Simulation summary

LDA run on Ba1 Ca2 Pb3 S6 (space group #12) (remark: doubtful: it includes the strain energy of another functional's geometry) finished: mixing enthalpy with respect to R-3m CaPbS2 and R-3m BaPbS2 = 13.92 meV/atom